Calculated properties

According to DFT (r2SCAN), orthorhombic NaNb4O10 [Cmmm, #65] has a volume of 13.1 Å³/atom.